Calculated properties

Li₁₁Nb₁₂O₃₆ (P1), (10-4) surface plane by r2SCAN → E_surf 0.76 J/m2